Calculated properties

- LiLaTe2 (R-3m): Boltzmann equation in r2SCAN mean width of the phonons, as a share of their frequency, in r2SCAN at 300 K 39.9 %
- Hf3PdC (Cmcm): Boltzmann equation in r2SCAN mean width of the phonons, as a share of their frequency, in r2SCAN at 300 K 0.6 %
- Sc3Al5O12 (Ia-3d): Boltzmann equation in r2SCAN mean width of the phonons, as a share of their frequency, in r2SCAN at 300 K 2.6 %
- Y7In3N2 (I4/mmm), temperature: 300: Boltzmann equation in r2SCAN mean width of the phonons, as a share of their frequency, in r2SCAN at 300 K 0.9 %, share of the lattice thermal conductivity that is tunnelling between modes at 300 K by the Boltzmann equation in r2SCAN 2.34 %
- Cd4Al6O12Te (I-43m): Boltzmann equation in r2SCAN mean width of the phonons, as a share of their frequency, in r2SCAN at 300 K 1.3 %
- Tl2MnSnTe4 (I-42m): Boltzmann equation in r2SCAN mean width of the phonons, as a share of their frequency, in r2SCAN at 300 K 20.1 %
- Ba2AgCoN2 (Pmmm): Boltzmann equation in r2SCAN mean width of the phonons, as a share of their frequency, in r2SCAN at 300 K 4.7 %
- vacancy-ordered double perovskite Rb2SnCl6 (Fm-3m): Boltzmann equation in r2SCAN mean width of the phonons, as a share of their frequency, in r2SCAN at 300 K 16.3 %
- Ag2GeTe2Se (Cmc21): Boltzmann equation in r2SCAN mean width of the phonons, as a share of their frequency, in r2SCAN at 300 K 8.3 %
- KN5 (Pnma): Boltzmann equation in r2SCAN mean width of the phonons, as a share of their frequency, in r2SCAN at 300 K 76.9 %
- Sr4Al6O12Te (I-43m): Boltzmann equation in r2SCAN mean width of the phonons, as a share of their frequency, in r2SCAN at 300 K 3.9 %
- LiYSe2 (R-3m): Boltzmann equation in r2SCAN mean width of the phonons, as a share of their frequency, in r2SCAN at 300 K 12.9 %
- K2AlF5 (P4/mmm): Boltzmann equation in r2SCAN mean width of the phonons, as a share of their frequency, in r2SCAN at 300 K 8.4 %
- Ag2CdSiSe2S2 (Pc), temperature: 300: Boltzmann equation in r2SCAN mean width of the phonons, as a share of their frequency, in r2SCAN at 300 K 7.2 %
- CuIn2AsTe2 (I-4m2): Boltzmann equation in r2SCAN mean width of the phonons, as a share of their frequency, in r2SCAN at 300 K 1.3 %
- Mg4VO5 (C2/m), temperature: 300: Boltzmann equation in r2SCAN mean width of the phonons, as a share of their frequency, in r2SCAN at 300 K 0.7 %, share of the lattice thermal conductivity that is tunnelling between modes at 300 K by the Boltzmann equation in r2SCAN 1.90 %
- CaCuSF (P4/nmm): Boltzmann equation in r2SCAN mean width of the phonons, as a share of their frequency, in r2SCAN at 300 K 8.1 %
- Sn3Se4 (Pbam), temperature: 300: Boltzmann equation in r2SCAN+rVV10 mean width of the phonons, as a share of their frequency, in r2SCAN at 300 K 3.5 %
- double perovskite Y2NiMnO6, temperature: 300: Boltzmann equation in r2SCAN mean width of the phonons, as a share of their frequency, in r2SCAN at 300 K 1.7 %
- Cd2Ga2O5 (R3m): Boltzmann equation in r2SCAN mean width of the phonons, as a share of their frequency, in r2SCAN at 300 K 10.0 %
- Tl2AlF5 (P4/mmm): Boltzmann equation in r2SCAN mean width of the phonons, as a share of their frequency, in r2SCAN at 300 K 20.5 %
- Sc2SiSe (I41/amd), temperature: 300: Boltzmann equation in r2SCAN mean width of the phonons, as a share of their frequency, in r2SCAN at 300 K 0.5 %
- Ag2S3 (Fdd2): Boltzmann equation in r2SCAN mean width of the phonons, as a share of their frequency, in r2SCAN at 300 K 9.1 %